orthorhombic Al2Ca3Si2 (Immm, #71) by PBEsol -> density of states within about 0.2 eV of the Fermi level 0.294 states/eV per atom
cubic Co7Ir (Fm-3m, #225), neutral Ir-on-Co antisite (next to 12 Co), 32-atom supercell by PBEsol -> density of states within about 0.4 eV of the Fermi level 1.400 states/eV per atom, spin polarisation near the Fermi level -26.17 %, largest spin moment on one atom 1.785 μB
Hf3Zr2WSi6C12 (P31m) by WC -> density of states within about 0.4 eV of the Fermi level 0.251 states/eV per atom
Sc5Fe (C2/m), (100) surface, 20.4 Å film by r²SCAN -> density of states within about 0.2 eV of the Fermi level 1.093 states/eV per atom